{"compound": "wurtzite gallium nitride", "space_group": "P63mc", "system": "lithium-for-gallium substitution adjacent to a zinc-for-gallium substitution, net spin 2 μB at charge +1 and 1 μB at charge 0", "method": "HISS", "remark": "such values missed their lab check", "luminescence band width at 0 K for capture of an electron by the defect with charge +1 [eV]": 0.54}
{"compound": "hexagonal boron nitride", "system": "beryllium-for-boron substitution adjacent to a nitrogen-on-boron antisite, at the measured lattice, charge 0, Cs symmetry, atom: the defect's N, with 3 N as neighbours", "method": "RPBE", "highest single-atom vibrational wavenumber with all other atoms frozen [cm-1]": 1102}
{"compound": "reaction Ir(MeCp)(cod)* → Ir(cod)* + (MeCp)* on Ir(211) precovered with 7.7 O per nm²", "system": "1.82 nm² cell, cod: 1,5-cyclooctadiene", "method": "harmonic transition-state theory on optB88-vdW//rev-vdW-DF2", "remark": "the same calculation in rev-vdW-DF2 missed its lab check on clean surfaces' barriers; an adsorbed state may be short-lived; may be too fast, as any rise to the separated fragments isn't counted", "decadic logarithm of the forward rate coefficient in s⁻¹ at 200 °C": 5.4, "decadic logarithm of the forward rate coefficient in s⁻¹ at 300 °C": 6.3, "decadic logarithm of the forward rate coefficient in s⁻¹ at 400 °C": 6.9}
{"compound": "α-quartz silica", "space_group": "P3221", "system": "germanium-for-silicon substitution adjacent to sodium in an interstitial position, charge 0, spin 1/2, about C1 symmetry, nucleus: O with 1 Si at 1.59 Å and 1 Ge at 1.82 Å, 1.82 Å from the atom with the most spin", "method": "r2SCAN on HSE06 geometries", "remark": "this charge is never the stable one", "spin-up minus spin-down electron count in the atom's Voronoi cell [electrons]": 0.170}
{"compound": "Re on Mo's site beside O on Se's site in free-standing monolayer 2H-MoSe2", "method": "dielectric-dependent range-separated hybrid r2SCAN", "remark": "the defect holds the carrier little better than the perfect sheet does; a charge is only barely stable; such values missed their lab check", "(0/1-) thermodynamic transition level above the valence band edge [eV]": 2.31, "(0/1-) thermodynamic transition level below the conduction band edge [eV]": 0.13, "position of the 0/-1 defect transition level relative to E_vac [eV]": -3.68}
{"compound": "AlN (P63mc) with C on 2.78% of the Al sites (1.3×10²¹ cm⁻³)", "system": "periodic array of neutral dopants, at the undoped r2SCAN lattice, site symmetry m, no spin-orbit coupling", "method": "r²SCAN", "remark": "not checked against measurements", "computed mean energy of the second-lowest majority-spin in-gap impurity band relative to the VBM [eV]": 2.65, "computed onset of the second-lowest majority-spin impurity band in the band gap above the VBM [eV]": 2.57, "computed upper edge of the second-lowest majority-spin in-gap impurity band relative to the VBM [eV]": 2.70, "band filling of the second-lowest majority-channel impurity band inside the gap [%]": 100, "on-site C contribution to the second-lowest majority-channel impurity band in the forbidden gap [%]": 49, "proportion of the second-lowest in-gap impurity band localised on the neighbours of C (majority spin) [%]": 25}
{"compound": "bare bixbyite Y2O3(111)", "system": "reaction Y* + 3 HCl(g) + DME(g) → Y vacancy holding 3 H + YCl3(DME)(g) (DME = 1,2-dimethoxyethane) at a top Y atom (originally bonded to 5 O), 1.94 nm² cell", "method": "r2SCAN+rVV10", "remark": "not checked against measurements", "energy of the overall reaction per atom removed [eV]": -2.32}
{"compound": "solid Sn(C10H20NO3)(OtBu) (C10H20NO3 has SMILES CC(C)([O-])CN(CC[O-])CC(C)(C)[O-])", "system": "molecular crystal, space group P21/c, 8 formula units per primitive cell", "method": "rev-vdW-DF2", "calculated density [g/cm3]": 1.519, "lattice constant along the unique axis [Å]": 10.378}
{"compound": "Ru2Al3", "space_group": "I4/mmm", "system": "Zr migration by the vacancy mechanism, on Al's site, paired with a vacancy of Al", "method": "PBEsol on r2SCAN geometries", "remark": "not checked against measurements; a lower, disordered structure isn't counted; an upper bound; activation energies built on it missed their lab check", "in-plane migration barrier, (001) plane [eV]": 1.34, "upper bound on the 3D migration barrier [eV]": 3.80, "highest saddle-point energy for solute jumps, relative to the most stable solute–vacancy pair [eV]": 0.71}
{"compound": "clean GaSb(110) surface", "system": "reaction Ga(C2H5)3(g) → Ga(C2H5)2* + C2H5* (dissociative adsorption; Ga(C2H5)2 goes to the Sb atom and C2H5 to the Ga atom) at two bonded surface atoms (bare Ga and bare Sb), 1.58 nm² cell", "method": "ωB97M-V//r2SCAN+rVV10", "remark": "not checked against measurements", "adsorption energy before reaction (negative if bound) [eV]": -1.21, "energy change on going from the separated reactants to the product [eV]": -1.58}
{"compound": "reaction I2* → 2 I* on Al-terminated D023-ZrAl3(110)", "method": "rev-vdW-DF2", "remark": "this method missed its lab check; no saddle was found on the path", "barrier along the proposed path, relative to the adsorbed reactant [eV]": 0.00, "highest energy on the proposed pathway, relative to the vapour-phase reactant [eV]": -1.54}
{"compound": "magnesium oxide", "space_group": "Fm-3m", "system": "rhenium-for-magnesium substitution, charge +3, spin 1, about D4h symmetry, nucleus: Re with 6 O at 1.95 to 2.02 Å, part of the defect and with the most spin", "method": "PBEsol on HSE06 geometries", "spin-up minus spin-down electron count in the atom's Voronoi cell [electrons]": 1.345}
{"compound": "amorphous In-Ga-O with In:Ga = 2:1", "system": "O atom (bonded to 2 In and 2 Ga at 1.87 to 2.42 Å), defect-free, quenched sample 5", "method": "r2SCAN with semicore states", "remark": "such values missed their lab check; a learned potential made the glass", "¹⁷O quadrupole coupling C_Q (eQV_zz/h) [MHz]": 2.43}
{"compound": "zirconium nitride", "space_group": "Fm-3m", "system": "under a constant hydrostatic pressure of 4 GPa, in tension along [111], other stresses relaxed, stress and strain counted from the hydrostatic state", "method": "r²SCAN", "length of the most stretched Zr–N bond at 0% tensile strain [Å]": 2.282, "length of the most stretched Zr–N bond at 1% tensile strain [Å]": 2.285, "length of the most stretched Zr–N bond at 2.5% tensile strain [Å]": 2.290, "length of the most stretched Zr–N bond at 5% tensile strain [Å]": 2.300, "length of the most stretched Zr–N bond at 7.5% tensile strain [Å]": 2.311, "length of the most stretched Zr–N bond at 10% tensile strain [Å]": 2.324}
{"compound": "diamond cubic Si", "space_group": "Fd-3m", "system": "Bi on Si's site next to C on Si's site, charge 0, spin 1/2, about C3v symmetry, nucleus: Si with 4 Si at 2.35 to 2.36 Å, 5.6 Å from the atom with the most spin, mean of 3 alike", "method": "r2SCAN on HSE06 geometries", "remark": "the isotropic part lacks core polarization", "²⁹Si isotropic hyperfine coupling constant [MHz]": -18.0, "anisotropic HF interaction constant b for ²⁹Si (defined by A∥ = a + 2b) [MHz]": -0.77}
{"compound": "heavily doped AlAs (F-43m) with 3.12% substitution of As by Te ([Te] = 6.8×10²⁰ cm⁻³)", "system": "periodic array of neutral dopants, at the undoped r2SCAN lattice, no spin-orbit coupling", "method": "LAK on r2SCAN geometries", "remark": "not checked against measurements", "carrier group velocity at the Fermi surface divided by that of the pristine host band, corrected for the array's zone folding": 1, "retained spectral weight (unfolded band, Fermi surface) [%]": 95, "Te contribution to the band at the Fermi level [%]": 3.5, "fraction of the band on the replaced host atom prior to doping, at the Fermi surface [%]": 1.3}
{"compound": "Si3N4 on Si(001)", "system": "Si atom (bonded to 4 N at 1.72 Å; 2.3 Å from the defect's centre; 1.0 Å into the amorphous Si3N4 from the interface) at interstitial H (charge 0; spin moment 1 μB; 0.3 Å into the Si from the interface) in a stack", "method": "r2SCAN ΔSCF on HSE06 geometries", "remark": "atoms' shifts narrowly missed their lab check; one small model of the interface; the mean of any spin-split line; the H stays a proton, with its electrons on the stack's own atoms; the frozen core made Si's shifts 12% too large in test molecules; includes this model's interface dipole", "Si 2p binding energy shift with respect to the average in the interior of defect-free silicon [eV]": 2.09}
{"compound": "amorphous In-Ga-Zn-O (In:Ga:Zn = 3:2:1)", "system": "O atom (bonded to 1 In and 2 Ga; 3.03 Å from the defect) at an O vacancy (charge +2; the missing O was bonded to 1 In and 2 Ga; nearest metals In at 1.9 Å, Ga at 2.2 Å, Ga at 2.7 Å, Ga at 3.4 Å and Ga at 3.5 Å)", "method": "r²SCAN", "remark": "such values missed their lab check; a learned potential made the glass; includes a lasting rearrangement of the glass", "¹⁷O quadrupole coupling C_Q (eQV_zz/h) [MHz]": 3.99, "EFG tensor asymmetry": 0.29}
{"compound": "baddeleyite-type hafnium oxide", "system": "scandium-for-hafnium substitution adjacent to a tin-for-hafnium substitution, charge -1, atom: Sc with 7 O at 2.06 to 2.33 Å, part of the defect", "method": "HSE06 ΔSCF on r2SCAN geometries", "remark": "such values missed their lab check, which had only other elements", "Sc 2p XPS chemical shift vs. Sc on the Hf site (q = -1) [eV]": 0.04}
{"compound": "amorphous Ga-Zn oxide (Ga:Zn = 5:1)", "system": "O atom (neighbours Ga at 1.86 Å (which has 4 O), Ga at 1.87 Å (5 O), Ga at 1.87 Å (5 O)), defect-free, quenched sample 1, 1 eV broadening, energy scale calibrated to ZnO's measured peak", "method": "r2SCAN with half a core hole", "remark": "such values missed their lab check; a learned potential made the glass", "O K-edge absorption threshold (taken at a cross-section of 0.25 Mb) [eV]": 533.52, "spectral centroid Ec of the oxygen K-edge absorption in the range 528 to 548 eV [eV]": 539.41, "location of the 1st of 2 maxima in the O K-edge absorption cross-section [eV]": 538.3, "absorption peak position E_peak at the O K edge (peak 2 of 2) [eV]": 544.7}
{"compound": "reaction HI* → H* + I* on Ru(0001) precovered with 0.6 cymene per nm²", "system": "1.59 nm² cell, cymene: p-cymene", "method": "rev-vdW-DF2", "remark": "this method missed its lab check on clean surfaces' barriers; an adsorbed state may be short-lived; the path may rise further; only an estimate, as no saddle converged", "transition-state energy relative to the adsorbed reactant [eV]": 0.25}
{"compound": "wurtzite aluminum nitride", "space_group": "P63mc", "system": "lithium-for-aluminum substitution adjacent to a silicon-for-aluminum substitution, charge 0, spin 1/2, about C1 symmetry, nucleus: Si with 4 N at 1.71 to 1.80 Å, part of the defect, 3.78 Å from the atom with the most spin", "method": "r2SCAN on HSE06 geometries", "spin-up minus spin-down electron count in the atom's Voronoi cell [electrons]": 0.000}
{"compound": "monoclinic zirconia", "system": "calcium-for-zirconium substitution adjacent to a fluorine-for-oxygen substitution, charge 0, spin 1/2, on the O site with 3 Zr at a mean 2.09 Å, about C1 symmetry, nucleus: Zr with 7 O at 2.05 to 2.30 Å, 4.03 Å from the atom with the most spin", "method": "r2SCAN on HSE06 geometries", "remark": "this charge is never the stable one; the isotropic part is numerically unsure by about 3 MHz; the isotropic part lacks core polarization; in a test radical the isotropic part was over 25% off the all-electron value", "isotropic ⁹¹Zr HFCC [MHz]": -7.70}
{"compound": "reaction Ti(CH3)2Cp2(g) + 11 AlH3(N(CH3)3)(g) → Al3Ti(s) + AlCp(g) + 7 AlH2(CH3)(g) + 11 N(CH3)3(g) + 9/2 H2(g)", "method": "r2SCAN+rVV10//rev-vdW-DF2", "remark": "this method missed its lab check, putting depositions too far uphill", "electronic energy of reaction [eV]": 5.84, "reaction free energy at 200 °C with each gas at 1 bar [eV]": -3.12, "reaction free energy at 300 °C with each gas at 1 bar [eV]": -4.91, "reaction free energy at 400 °C with each gas at 1 bar [eV]": -6.70}